First-principles data

| Compound | Symmetry | System | Method | Remark | Calculated E_g [eV] | measured |
|---|---|---|---|---|---|---|
| ordered In₀.₅Al₀.₅S | C2/m | (110) slab, film 10.1 angstroms in thickness | r2SCAN | - | 0.62 | - |
| V₂CrCo intermetallic | P4/mmm | (110) slab, film 6.1 angstroms in thickness | N12 | - | 0.00 | - |
| Cr2Rh3 | I4/mmm | (001) surface, 9.1 Å film | HSE06 | - | 0.00 | - |
| calcium pyroniobate (Ca₂Nb₂O₇) | C2/m | (110) slab, film 10.9 angstroms in thickness | HSE06 | - | 5.62 | bulk Ca2Nb2O7 (phase not stated): band gap = 4.3 eV (powder) |
| Ta₂Co₃Sn intermetallic | - | thin film exposing the (101̄0) face, film thickness ~13 Å, plane indexed on the ordered lattice, Ni replacing the outermost Co atoms | HSE06 | - | 0.00 | - |
| InAl3P3As | Cm | (010) surface, 4.0 Å film | LDA | - | 2.09 | - |
| In₆P₂As₃Sb | P2/m | - | HSE06 | - | 0.00 | - |
| Y₃RhGa₃Sn₂ intermetallic | - | thin film exposing the (101̄0) face, film thickness ~12 Å, plane indexed on the ordered lattice, Ge replacing the outermost Sn atoms | HSE12s | - | 0.00 | - |
| TiMoAg3Al3 | Pmmm | - | HSE06 | - | 0.00 | - |
| titanium indium nitride Ti₂InN | P6₃/mmc | (101̄0) slab, film 10.6 angstroms in thickness | r2SCAN | - | 0.00 | bulk Ti2InN (Cr2AlC type, P63/mmc): band gap = 0 eV (a metal, no gap) |
| indium(III) nitride (InN) | P4₂/mnm | - | HSE06 | - | 0.82 | InN (phase not stated): band gap = 0.7 eV (approximate, revised value) |
| Zr2Sn | - | (100) film, about 8 Å thick, with Al for the outermost Sn | HSE06 | - | 0.00 | - |
| NbNiSi | P4/nmm | (100) surface, 5.3 Å film | HSE06 | - | 0.00 | - |
| Cd₂BeSeTe₂ | I4̄m2 | (100) slab, film 6.4 angstroms in thickness | r2SCAN | - | 1.62 | - |
| Ag2TlAsS4 | I222 | (010) surface, 13.6 Å film | HISS | doubtful: the cells may differ in a second way, such as a distortion that only some of them made, so their differences needn't come from the stated change | 2.46 | - |
| rubidium sodium tantalum selenide RbNa₂TaSe₄ | I4̄2m | - | HSE06 | - | 2.91 | - |